First-principles data

With DFT (r2SCAN), we obtain for near-interface oxygen vacancy in a-ZrO2/a-SiO2 (site with 1 Si and 1 Zr neighbors in amorphous ZrO2, 0.3 Å away from interface 1) (remark: one site in one model; a metastable level in HSE06; the same calculation in HSE06 missed its lab check) a (+1/0) charge transition level above the VBM of amorphous ZrO2 of 1.79 eV.
With DFT (r2SCAN), we obtain for an O vacancy near the interface of amorphous ZrO2 on amorphous Al2O3 (3.1 Å into the amorphous ZrO2 from interface 2, at a site bonded to 2 Zr) (remark: one site in one model; the glass itself may hold the carrier; a lower structure may be missing; the same calculation in HSE06 missed its lab check) a (+2/+1) charge transition level above the VBM of amorphous ZrO2 of 3.19 eV.